With GGA-PBEsol, we obtain for a single Mg adatom on Si(111), with one Cl on each top Si atom (remark: the same calculation in r2SCAN+rVV10 missed its lab check on barriers; the adatom is metastable, as it's lower once it enters or rearranges the surface) an adatom migration barrier for hopping in the most favourable direction of 0.283 eV.

Calculations on a C adatom on Mo(100) with RPBE (remark: the same calculation in r2SCAN+rVV10 missed its lab check on barriers; probably depends on the cell's size) yield an adatom migration barrier for hopping in the most favourable direction of 1.720 eV and an activation energy for adatom hopping in the second easiest direction of 1.735 eV.

With r²SCAN+rVV10, we obtain for Pt/Ge(100)-p(2×2) (single adatom, clean surface with buckled dimers) (remark: this method missed its lab check on barriers; a lower site may have been missed; the adatom is metastable, as it's lower once it enters or rearranges the surface; it may sink or react before it hops) an adatom migration barrier for hopping in the most favourable direction of 0.476 eV and an activation energy for adatom hopping in the second easiest direction of 0.665 eV.

With r²SCAN+rVV10, we obtain for a homoepitaxial Nb adatom on Nb(100) (remark: this method missed its lab check on barriers) an adatom migration barrier for hopping in the most favourable direction of 0.827 eV.

With GGA-PBEsol, we obtain for a single Co adatom on one layer of pseudomorphic Pd on Cu(111) (remark: not checked against measurements; the adatom is metastable, as it's lower once it enters or rearranges the surface; the adatom is partly embedded, or the surface buckles under it; the added element's arrangement is assumed) an adatom migration barrier for hopping in the most favourable direction of 0.258 eV.

With GGA-PBEsol, we obtain for a single Ni adatom on monolayer WS2 (remark: the same calculation in r2SCAN+rVV10 missed its lab check on barriers) an adatom migration barrier for hopping in the most favourable direction of 0.973 eV.

Calculations on a Pd adatom on Zn(0001) with GGA-PBEsol (remark: the same calculation in r2SCAN+rVV10 missed its lab check on barriers) yield an adatom migration barrier for hopping in the most favourable direction of 0.049 eV.

Calculations on a single Os adatom on Al(111) with GGA-PBEsol (remark: the same calculation in r2SCAN+rVV10 missed its lab check on barriers; it's partly embedded in the top layer) yield an adatom migration barrier for hopping in the most favourable direction of 0.511 eV and an E_exch, barrier for swapping with a top-layer atom of 0.033 eV.